Simulation summary

amorphous InGaZnO4 of low density (5.24 g/cm³), Zn atom (bonded to 4 O; 3.47 Å from the defect) at an O vacancy holding one H (charge -1; as H on metal; the missing O was bonded to 1 In, 1 Ga and 1 Zn; nearest metals In at 1.5 Å, Ga at 1.7 Å, Zn at 1.9 Å, Zn at 3.4 Å and Zn at 3.4 Å) by HSE06 on r2SCAN geometries (remark: such values missed their lab check; a learned potential made the glass; metals trap two of the electrons, and in HSE06 such forms are almost never as stable as charge +1) => ⁶⁷Zn quadrupole coupling constant (C_Q) 20.8 MHz